{"compound": "Mg2CdZnS4 (magnesium cadmium zinc sulfide)", "space_group": "I-42m", "method": "r2SCAN+rVV10", "bulk modulus [GPa]": 66}
{"compound": "Ca3MoO6 (calcium molybdenum oxide)", "space_group": "R-3", "method": "r²SCAN", "bulk modulus [GPa]": 117}
{"compound": "Ba-Au compound Ba2Au17", "space_group": "R-3m", "method": "r²SCAN", "bulk modulus [GPa]": 112}
{"compound": "CoRh2Se4 (cobalt rhodium selenide)", "space_group": "C2/m", "method": "r²SCAN", "bulk modulus [GPa]": 84}